{"compound": "CdCu₂SiS₄", "space_group": "No. 31", "system": "copper vacancy", "method": "HSE06", "(0/-1) CTL above the VBM [eV]": 0.13, "(0/-1) CTL below the CBM [eV]": 2.20}
{"compound": "BeZn₃Te₄", "space_group": "No. 215", "system": "native tellurium interstitial", "method": "r²SCAN+rVV10 with HSE06 band edges", "(+1/0) CTL above the VBM [eV]": 0.34, "(+1/0) CTL below the CBM [eV]": 2.44, "(0/-2) CTL above the VBM [eV]": 2.07, "(0/-2) CTL below the CBM [eV]": 0.71}
{"compound": "SnAu₃P₇", "space_group": "No. 11", "system": "germanium-on-phosphorus substitution, Wyckoff position 2e at (0.26, 0.25, 0.71)", "method": "r²SCAN with HSE06 band edges", "(0/-1) CTL above the VBM [eV]": 0.02, "(0/-1) CTL below the CBM [eV]": 0.46}
{"compound": "bixbyite In2O3", "space_group": "Ia-3", "system": "N on O's site next to Zn on In's site", "method": "HSE06", "(+4/+3) CTL above the VBM [eV]": 0.90, "(+4/+3) CTL below the CBM [eV]": 1.70, "(+3/+2) CTL above the VBM [eV]": 1.26, "(+3/+2) CTL below the CBM [eV]": 1.35, "(+2/+1) CTL above the VBM [eV]": 2.00, "(+2/+1) CTL below the CBM [eV]": 0.60}
{"compound": "tellurantimony (antimony telluride)", "system": "molybdenum interstitial", "method": "r²SCAN+rVV10 with HSE06 band edges", "remark": "further charges may be stable", "(+2/0) CTL above the VBM [eV]": 0.31, "(+2/0) CTL below the CBM [eV]": 0.12}
{"compound": "rutile magnesium fluoride", "system": "sulfur-on-fluorine substitution", "method": "HSE06", "remark": "further charges may be stable", "(+3/+1) CTL above the VBM [eV]": 2.71, "(+3/+1) CTL below the CBM [eV]": 6.77, "(+1/0) CTL above the VBM [eV]": 3.07, "(+1/0) CTL below the CBM [eV]": 6.40, "(0/-1) CTL above the VBM [eV]": 5.66, "(0/-1) CTL below the CBM [eV]": 3.81}
{"compound": "BeGeN2", "space_group": "Pna21", "system": "Sb on Ge's site", "method": "DD-RSH-CAM", "(+1/-1) CTL above the VBM [eV]": 4.30, "(+1/-1) CTL below the CBM [eV]": 1.37}
{"compound": "boron nitride (BN)", "space_group": "No. 216", "system": "hydrogen–vacancy defect pair (Hᵢ–V_N)", "method": "r²SCAN", "remark": "v_N–H_i can rearrange into a lower defect", "(+1/0) CTL above the VBM [eV]": 2.89}
{"compound": "Ba4Ga2O7", "space_group": "P21/c", "system": "interstitial Ba", "method": "r²SCAN with HSE06 band edges", "remark": "further charges may be stable", "(+2/0) CTL above the VBM [eV]": 4.00, "(+2/0) CTL below the CBM [eV]": 1.04}
{"compound": "Y₂TeSe₂", "space_group": "No. 71", "system": "zirconium-on-yttrium substitution", "method": "HSE06", "remark": "further charges may be stable", "(+1/0) CTL above the VBM [eV]": 1.76, "(+1/0) CTL below the CBM [eV]": 0.38}
{"compound": "ordered Ga₀.₇₅Al₀.₂₅P", "space_group": "No. 121", "system": "phosphorus on the aluminum site", "method": "r²SCAN with HSE06 band edges", "(+2/+1) CTL above the VBM [eV]": 1.09, "(+2/+1) CTL below the CBM [eV]": 1.19, "(+1/0) CTL above the VBM [eV]": 1.39, "(+1/0) CTL below the CBM [eV]": 0.89, "(0/-1) CTL above the VBM [eV]": 2.02, "(0/-1) CTL below the CBM [eV]": 0.27}
{"compound": "MgSnAsP", "space_group": "I212121", "system": "Al on Sn's site", "method": "HSE06", "remark": "further charges may be stable", "(+1/-1) CTL above the VBM [eV]": 0.08, "(+1/-1) CTL below the CBM [eV]": 1.63}